C$_{12}$H$_{24}$Cl$_2$CuMn$_2$N$_4$O$_8$ [No. 2] by r²SCAN+rVV10 → magnetization M 0.02 μB/atom
Cu$_3$Ti(PO$_4$)$_4$ [No. 6] by DFT (r2SCAN) → magnetization M 0.00 μB/atom
Rb$_2$TiOs$_3$O$_{12}$ [No. 5] by DFT (r2SCAN) → magnetization M 0.06 μB/atom
CoZn3 [I4/mmm] by DFT (r2SCAN) → magnetization M 0.00 μB/atom